Simulation summary

| Formula | Symmetry | System | Functional | Remark | Result |
|---|---|---|---|---|---|
| GaInCu2Se2Te2 | C2 | -3% biaxial strain in the (001) plane | r2SCAN+rVV10 | - | energy relative to the unstrained structure 15.91 meV per atom; average in-plane stress (tensile positive) -3.354 GPa |
| GaHg2AgTe4 | I-42m | -1.2% biaxial strain in the (001) plane | PET-OMAD-S+D3(BJ) (machine-learned potential) | - | energy relative to the unstrained structure 1.101 meV per atom; average in-plane stress (tensile positive) -0.472 GPa |
| zinc-blende AlAs | F-43m | +1.5% biaxial strain in the (110) plane, other dimensions held | TM | - | energy relative to the unstrained structure 5.699 meV per atom; average in-plane stress (tensile positive) 2.620 GPa |
| Al4PAs2Sb | R3m | +3% uniaxial strain along [0001] | DFT-PBEsol | - | energy relative to the unstrained structure 7.821 meV per atom; uniaxial stress σ (positive in tension) 3.559 GPa |
| palmierite-type strontium orthovanadate | - | -2.4% biaxial strain in the (0001) plane | PET-OMAD-S+D3(BJ) (machine-learned potential) | - | energy relative to the unstrained structure 7.338 meV per atom; average in-plane stress (tensile positive) -3.808 GPa |
| L12 Ni3Pt | Pm-3m | -2% biaxial strain in the (110) plane | PET-OMat-S (machine-learned potential) | - | energy relative to the unstrained structure 11.12 meV per atom; average in-plane stress (tensile positive) -7.414 GPa |
| RbK2LaBr6 | R3 | -0.5% biaxial strain in the (0001) plane | DFT-PBEsol | - | energy relative to the unstrained structure 0.118 meV per atom; average in-plane stress (tensile positive) -0.093 GPa |
| stannite Cu2CdSnSe4 | I-42m | -3.6% biaxial strain in the (100) plane | BLYP | - | energy relative to the unstrained structure 12.59 meV per atom; average in-plane stress (tensile positive) -2.082 GPa |
| MgSr2Sb2 | Cmc2_1 | -1.6% uniaxial strain along [001] | DFT (r2SCAN) | - | energy relative to the unstrained structure 0.750 meV per atom; uniaxial stress σ (positive in tension) -0.430 GPa |
| SiCN2 | Pmn21 | +1% biaxial strain in the (001) plane | optB88-vdW | - | energy relative to the unstrained structure 2.930 meV per atom; average in-plane stress (tensile positive) 4.641 GPa |
| Y3Sc2InN6 | C2/m | +3.6% uniaxial strain along [010] | MACE-MPA-0+D3(BJ) (machine-learned potential) | - | energy relative to the unstrained structure 14.38 meV per atom; uniaxial stress σ (positive in tension) 8.982 GPa |
| zinc oxide | I4cm | -4.5% biaxial strain in the (110) plane, other dimensions held | DFT-PBEsol | - | energy relative to the unstrained structure 59.20 meV per atom; average in-plane stress (tensile positive) -16.18 GPa |
| C2BiO3 | C2/m | -2.4% biaxial strain in the (100) plane | DFT (LDA) | doubtful: it relaxed to a cell whose proportions differ from the given one's by over 8% | energy relative to the unstrained structure 6.800 meV per atom; average in-plane stress (tensile positive) -3.542 GPa |
| TaNaOCl4 | C2 | -2.4% biaxial strain in the (100) plane | rVV10 | - | energy relative to the unstrained structure 12.78 meV per atom; average in-plane stress (tensile positive) -4.141 GPa |
| cobalt phosphosulfide | Pmn2_1 | +1% uniaxial strain along [100] | MS-PBEl | - | energy relative to the unstrained structure 0.875 meV per atom; uniaxial stress σ (positive in tension) 2.590 GPa |
| ZrSiC2 | P3m1 | +1.2% biaxial strain in the (0001) plane | DFT (r2SCAN) | - | energy relative to the unstrained structure 2.776 meV per atom; average in-plane stress (tensile positive) 2.762 GPa |
| SnGe2C | R3m | +2% biaxial strain in the (0001) plane, other dimensions held | PET-OMAD-S (machine-learned potential) | - | energy relative to the unstrained structure 9.984 meV per atom; average in-plane stress (tensile positive) 4.006 GPa |
| Pd2CaAsP3 | Imm2 | -1.2% biaxial strain in the (001) plane | hybrid DFT (HSE06) | - | energy relative to the unstrained structure 3.867 meV per atom; average in-plane stress (tensile positive) -2.619 GPa |
| γ''-NbNi3 | I4/mmm | +0.5% uniaxial strain along [110] | PET-OMat-S (machine-learned potential) | - | energy relative to the unstrained structure 0.227 meV per atom; uniaxial stress σ (positive in tension) 1.171 GPa |
| Li3Cl2At | Imm2 | +2.4% biaxial strain in the (001) plane | AM05 | - | energy relative to the unstrained structure 1.320 meV per atom; average in-plane stress (tensile positive) 0.327 GPa |
| GaInKNaF6 | F-43m | +3% shear strain between [001] and [110] | DFT (r2SCAN) | - | energy relative to the unstrained structure 0.506 meV per atom; shear stress τ 0.399 GPa |
| Mg2BrI3 | Pm | -1.5% uniaxial strain along [010] | r2SCAN+D3(BJ) | - | energy relative to the unstrained structure 1.144 meV per atom; uniaxial stress σ (positive in tension) -0.759 GPa |
| AlGaP2 | R-3m | +2% biaxial strain in the (0001) plane | PET-OMAD-S (machine-learned potential) | - | energy relative to the unstrained structure 8.094 meV per atom; average in-plane stress (tensile positive) 3.031 GPa |
| Zn4SSe2Te | I-42m | -3% uniaxial strain along [001] | BEEF-vdW | - | energy relative to the unstrained structure 3.300 meV per atom; uniaxial stress σ (positive in tension) -1.222 GPa |
| AlIn5As2Sb4 | P3m1 | -1% biaxial strain in the (0001) plane | DFT (r2SCAN) | - | energy relative to the unstrained structure 2.040 meV per atom; average in-plane stress (tensile positive) -1.040 GPa |
| BiLiOSe | P4/nmm | -0.75% biaxial strain in the (001) plane | SevenNet-l3i5+D3(BJ) (machine-learned potential) | - | energy relative to the unstrained structure 0.891 meV per atom; average in-plane stress (tensile positive) -1.100 GPa |
| Cd3Mg3Se5Te | P3m1 | -1.6% uniaxial strain along [0001] | DFT (r2SCAN) | - | energy relative to the unstrained structure 1.260 meV per atom; uniaxial stress σ (positive in tension) -0.867 GPa |
| Cd3PbSe3Te | Pmm2 | -1.5% biaxial strain in the (010) plane | DFT-PBEsol | - | energy relative to the unstrained structure 2.040 meV per atom; average in-plane stress (tensile positive) -0.661 GPa |
| rubidium cadmium chloride | P6_3/mmc | -0.75% biaxial strain in the (10-10) plane | PET-OMat-S (machine-learned potential) | - | energy relative to the unstrained structure 0.312 meV per atom; average in-plane stress (tensile positive) -0.221 GPa |
| chalcopyrite silver gallium sulfide | I-42d | +0.75% uniaxial strain along [001] | DFT (r2SCAN) | - | energy relative to the unstrained structure 0.124 meV per atom; uniaxial stress σ (positive in tension) 0.246 GPa |
| SrSb2SnO6 | R3 | +4.5% uniaxial strain along [0001] | DFT (r2SCAN) | doubtful | energy relative to the unstrained structure 6.417 meV per atom; uniaxial stress σ (positive in tension) 2.539 GPa |
| Al2O3 | R3m | +3% biaxial strain in the (0001) plane | PET-MAD-S 1.6 (machine-learned potential) | - | energy relative to the unstrained structure 27.23 meV per atom; average in-plane stress (tensile positive) 15.06 GPa |